Task: estimate the DFT (PBE) result for NaBiO2 in R-3m (+4.5% biaxial strain in the (10-10) plane, other dimensions held).
Answer: average nearest-neighbour interatomic distance 2.497 Å, minimum first-shell coordination distance d$_{min}$ of Bi 2.453 Å and longest Bi–X distance (X = first-shell neighbor) 2.482 Å

Task: estimate the DFT (r2SCAN) result for aluminum arsenide in R$\bar{3}$m (cell parameters taken from AlSb).
Answer: average nearest-neighbour interatomic distance 3.098 Å and avg. NN distance at the As site (12 neighbors) 3.175 Å